DFT results

Formula & System & Functional & Remark & Result \\
\hline
3-atom Rh cluster on Si(100)-(2×1):F with one F on each dimer atom & lowest energy found, reactions with the surface allowed & rev-vdW-DF2 & the same calculation in r2SCAN+rVV10 missed its lab check; an atom lies within the surface; may include a change of the surface itself; it reacts with the surface, and a lower structure may well be missing & energy gain per atom on clustering of isolated adatoms (positive if clustering is favourable) 0.40 eV \\
CCHO* + O* → CCO* + OH* on Ru(10$\bar{1}$1) & - & harmonic transition-state theory on optB88-vdW//rev-vdW-DF2 & the same calculation in rev-vdW-DF2 missed its lab check on barriers & log₁₀(k$_{1}$/s⁻¹), forward step, per site with θ = 1 for each adsorbed reactant, T = 200 °C -1.6; log₁₀(k$_{1}$/s⁻¹), forward step, per site with θ = 1 for each adsorbed reactant, T = 300 °C 1.2; log₁₀(k$_{1}$/s⁻¹), forward step, per site with θ = 1 for each adsorbed reactant, T = 400 °C 3.2; log10 of the reverse rate constant in s⁻¹ at 300 °C, per site at unit coverages 1.6 \\
STHs (O-O peroxide defect, q = +2) in a-Ga-Zn-O (Ga/Zn = 1/2) & within a few Å of an O atom contributing to the VBM, initially fourfold coordinated by Zn (1.89, 1.94, 1.96, 1.97 Å) & HISS & a learned potential made the glass; not checked against measurements, and a related check on crystals missed; one site in one model & (0/+2) transition level below the conduction band 2.90 eV; (0/+2) transition level above the valence band 0.76 eV \\
Ge (Fd-3m) with Al on 3.12% of the Ge sites (1.4×10²¹ cm⁻³) & periodic array of neutral dopants, at the undoped r2SCAN lattice, no spin-orbit coupling, conduction band edge taken at L & LAK on r2SCAN geometries & not checked against measurements & Fermi-surface band velocity as a fraction of the undoped band's, corrected for folding by the dopant superlattice 0.99; spectral weight of the unfolded band at the Fermi surface 92 %; proportion of the band's wavefunction weight on Al sites at E = E$_{F}$ 3.4 %; wavefunction weight of the undoped band on the replaced atom at k$_{F}$ 3.1 % \\